Lu,Ta-codoped polar orthorhombic ZrO<sub>2</sub> (Pca2₁) with 3.12% Lu and 3.12% Ta on the cation sites, 0 GPa, one Zr<sub>30</sub>LuTaO<sub>64</sub> quasirandom supercell, spatially uniform +P to −P switching, cross-plane oxygen motion through Pbcm by r2SCAN+rVV10 → V‡ per cation site 33.04 Å³, calculated E<sub>g</sub> (at the transition state) 4.2 eV
polar orthorhombic (Pca21) HfO2 with Ta on 12.5% of the cation sites and N on 6.25% of the anion sites, stress-free, one quasi-random Hf28Ta4O60N4 cell, uniform polarization reversal with the polar and spacer layers swapping roles by r2SCAN+rVV10 → V‡ per cation site 34.85 Å³, calculated E<sub>g</sub> (at the transition state) 3.6 eV
wurtzite-type ZnO with calcium substituted on 33.3% of the cation sites, fully relaxed, single Zn<sub>32</sub>Ca<sub>16</sub>O<sub>48</sub> SQS by r2SCAN+rVV10 → cell volume normalised by the number of cation sites 26.37 Å³, c/a axial ratio 1.514, average internal parameter u 0.4009
ZrO<sub>2</sub> (polar orthorhombic Pca2₁) doped with Mg on 6.25% of the cation sublattice and charge-balanced by vacancies on 3.12% of O sites, stress-free, single Zr<sub>30</sub>Mg<sub>2</sub>O<sub>62</sub> special quasirandom structure, lowest-barrier path found without constraints for polarization reversal in 32 formula units by r2SCAN+rVV10 → V‡ per cation site 33.71 Å³, calculated E<sub>g</sub> (at the transition state) 4.3 eV
polar orthorhombic (Pca21) Hf0.5Zr0.5O2 with Gd on 3.12% of the cation sites and F on 1.56% of the anion sites, stress-free, one quasi-random Zr16Hf15GdO63F cell, uniform polarization reversal with oxygen crossing the cation planes, through Pbcm by r2SCAN+rVV10 (remark: 4f levels left out) → V‡ per cation site 32.95 Å³, calculated E<sub>g</sub> (at the transition state) 4.6 eV
cubic rocksalt (B1) AlN with magnesium and silicon substituting 25% and 25% of the cations, respectively, fully relaxed, single Al<sub>24</sub>Mg<sub>12</sub>Si<sub>12</sub>N<sub>48</sub> SQS by r2SCAN+rVV10 → cell volume normalised by the number of cation sites 16.68 Å³
tetragonal (P42/nmc) HfO2 with Y on 6.25% of the cation sites and compensating vacancies on 1.56% of the O sites, clamped to the polar phase's (001) plane at -1% biaxial strain, in its own lowest orientation, one quasi-random Hf30Y2O63 cell by r2SCAN+rVV10 → cell volume normalised by the number of cation sites 32.92 Å³, σ<sub>∥</sub> (mean in-plane stress, tensile positive) -2.8 GPa
HfO<sub>2</sub> (polar orthorhombic Pca2₁) doped with Dy on 6.25% of the cation sublattice and charge-balanced by vacancies on 1.56% of O sites, fully relaxed, single Hf<sub>30</sub>Dy<sub>2</sub>O<sub>63</sub> SQS by r2SCAN+rVV10 → cell volume normalised by the number of cation sites 33.50 Å³, average anion off-centring along the polar direction, relative to the fluorite sites 0.273 Å
antipolar orthorhombic ZrO<sub>2</sub> (space group Pbca) in which aluminum substitutes for 6.25% of the cations and fluorine for 3.12% of the anions, fully relaxed, single Zr<sub>30</sub>Al<sub>2</sub>O<sub>62</sub>F<sub>2</sub> SQS by r2SCAN+rVV10 → cell volume normalised by the number of cation sites 33.28 Å³
monoclinic Hf<sub>0.5</sub>Zr<sub>0.5</sub>O<sub>2</sub>, space group P21/c, with La on 6.25% and Ta on 6.25% of cation sites, epitaxial constraint: polar phase (001), biaxial strain -2%, orientation of lowest energy for this phase, 1 SQS, Hf<sub>14</sub>Zr<sub>14</sub>La<sub>2</sub>Ta<sub>2</sub>O<sub>64</sub> by r2SCAN+rVV10 → cell volume normalised by the number of cation sites 34.49 Å³, σ<sub>∥</sub> (mean in-plane stress, tensile positive) -9.1 GPa
Hf<sub>0.75</sub>Zr<sub>0.25</sub>O<sub>2</sub> in the tetragonal P42/nmc structure with Sc replacing 6.25% of the cations, charge-balanced by vacancies on 1.56% of the O sites, fully relaxed, single Hf<sub>23</sub>Zr<sub>7</sub>Sc<sub>2</sub>O<sub>63</sub> SQS by r2SCAN+rVV10 → cell volume normalised by the number of cation sites 32.92 Å³
zincblende GaN with 4.17% of the cations replaced by Be and 4.17% of the anions by O, fully relaxed, single Ga<sub>46</sub>Be<sub>2</sub>N<sub>46</sub>O<sub>2</sub> SQS by r2SCAN+rVV10 → cell volume normalised by the number of cation sites 22.34 Å³
polar orthorhombic (Pca21) ZrO2 with Ge on 9.38% of the cation sites, stress-free, one quasi-random Zr29Ge3O64 cell by r2SCAN+rVV10 (remark: the polar phase is strongly distorted) → cell volume normalised by the number of cation sites 33.77 Å³, average anion off-centring along the polar direction, relative to the fluorite sites 0.199 Å
wurtzite AlN with 4.17% Ca and 4.17% Hf on the cation sublattice, stress-free, one Al<sub>44</sub>Ca<sub>2</sub>Hf<sub>2</sub>N<sub>48</sub> SQS, homogeneous ferroelectric reversal along the path through the layered-hexagonal nonpolar reference by r2SCAN+rVV10 → V‡ per cation site 20.43 Å³, (c/a)_TS 1.295, calculated E<sub>g</sub> (at the transition state) 3.2 eV
tetragonal (P42/nmc) ZrO2 with La on 6.25% of the cation sites and compensating vacancies on 1.56% of the O sites, clamped to the polar phase's (111) plane at -2% biaxial strain, in its own lowest orientation, one quasi-random Zr30La2O63 cell by r2SCAN+rVV10 → cell volume normalised by the number of cation sites 34.09 Å³, σ<sub>∥</sub> (mean in-plane stress, tensile positive) -1.9 GPa
tetragonal (P42/nmc) Hf0.5Zr0.5O2 with Si on 3.12% of the cation sites, stress-free, one quasi-random Zr16Hf15SiO64 cell by r2SCAN+rVV10 → cell volume normalised by the number of cation sites 33.15 Å³